First-principles data

At the HISS level, Ga on Si's site near the interface of amorphous SiO2 on amorphous InGaZnO4 (1.3 Å into the amorphous SiO2 from interface 1, at a site bonded to 4 O, Fermi level at the VBM of amorphous InGaZnO4, against α-Ga and Si) (remark: one site in one model; a hybrid's energy for a metal is a doubtful reference; not checked against measurements) shows an E^f (q = +1) of 4.69 eV, an E^f (q = 0) of 6.26 eV and an E^f (q = -1) of 7.17 eV.
At the RPBE//rev-vdW-DF2 level, CH2CH2OH(ads) on PF3-precovered Ru(0001) with a PF3 areal density of 2.9 × 10^14 cm⁻² (surface cell area 1.02 nm²) (remark: the same calculation in rev-vdW-DF2 missed its lab check on clean surfaces) shows an E_f [CH4(g)/H2O(g)/H2(g) reference] of 2.62 eV and a ΔE_ads relative to the clean surface (positive = weaker adsorption) of 0.12 eV.
At the rev-vdW-DF2 level, adsorbed SiH3 on the Si-terminated CoSi2(111) slab with a preadsorbed iPr-amd coverage of 1.3 nm⁻² (1.49 nm² cell, iPr-amd: N,N'-diisopropylacetamidinate) (remark: this method missed its lab check on clean surfaces) shows a reaction energy of formation from gaseous SiH4 and gaseous H2 of -0.72 eV.
According to HISS, an Al vacancy near the heterointerface of Al0.5Ga0.5N grown pseudomorphically on GaN(0001) (3.5 Å into the Al0.5Ga0.5N from interface 2, the N face, (000-1), of GaN against Al0.5Ga0.5N, at a site bonded to 4 N, Fermi level at the VBM of GaN, against fcc Al) (remark: one site in one model; the defect moves or rebonds away from this site; a hybrid's energy for a metal is a doubtful reference; not checked against measurements) has an E^f (q = +2) of 8.46 eV.